DFT results

| Compound | Space group | System | Functional | Remark | Result |
|---|---|---|---|---|---|
| PdNiSiGe | Pm | 1 + 1 superlattice | DFT-PBE | - | average volume per atom 14.5 A^3/atom |
| Nb2Mo2W2IrPt | P1, no. 1 | superlattice, 4/4 stacking | PW91 | - | mean density of states in a window of roughly ±0.4 eV centred on EF 1.008 states/eV per atom |
| orthorhombic SiS2 | Ibam | - | r2SCAN+D3(BJ) | - | orientationally averaged effective hole mass (harmonic average) 1.554 mₑ |
| HfTiZr2N4 | Pmm2 | 1 + 1 superlattice | DFT-PBE | - | mean density of states in a window of roughly ±0.4 eV centred on EF 0.305 states/eV per atom |
| ordered Al0.5Ga0.5P | P-4m2, no. 115 | superlattice, 1/1 stacking | DFT-PBE | - | average volume per atom 20.9 A^3/atom |
| full-Heusler Cu2MnIn | - | - | revPBE | doubtful: it includes the strain energy of another functional's geometry | ΔHf 0.08 eV/atom |
| bismuth selenide (Bi2Se3) | - | 2D form, bilayer, 0° twist, Se atop Bi | DFT (LDA) | - | VBM depth below vacuum 5.70 eV |
| intermetallic Co2Pt2CuNi | Pmm2, no. 25 | superlattice, 1/1 stacking | LDA (VWN) | - | calculated energy band gap 0.00 eV |
| MoSSe | - | 2D form, bilayer, 0° twist, Se atop S | PBE+D3(BJ) | - | lattice parameter a 3.214 Å; mean NN distance 2.446 Å; thickness excluding van der Waals radii 10.07 Å; distance between the centres of the two layers 6.824 Å |
| intermetallic PdIr | P-3m1, no. 164 | superlattice, 2/2 stacking | DFT-PBE | - | crystallographic density Dx 16.62 g/cc; mean NN distance 2.714 Å; lattice parameter a 2.757 Å; c-axis lattice parameter 9.066 Å; average distance between Ir and its 12 nearest neighbours 2.743 Å; average distance between Pd and its 12 nearest neighbours 2.784 Å |
| intermetallic Fe2Pt4CuNi | Pmma, no. 51 | superlattice, 2/2 stacking | EAM (force field) | - | compression modulus 208 GPa |
| chromium sulfide (CrS2) | I-42d, no. 122 | - | DFT-PBE | - | calculated energy band gap 0.00 eV |
| intermetallic WFe2Al | Fm-3m, no. 225 | - | DFT-PBEsol | - | net magnetization 0.22 μ_B/atom |
| cesium rubidium gold telluride (CsRbAu2Te2) | Pmm2, no. 25 | superlattice, 1/1 stacking | DFT-r2SCAN | - | orientationally averaged effective hole mass (harmonic average) 0.369 mₑ |
| TaWCN | P3m1, no. 156 | superlattice, 4/4 stacking | DFT (LDA) | - | ΔHf -0.19 eV/atom |
| Zn2Cd2S2TeSe | Fmm2, no. 42 | superlattice, 1/1 stacking | DFT-PBEsol | - | ΔHf -0.57 eV/atom |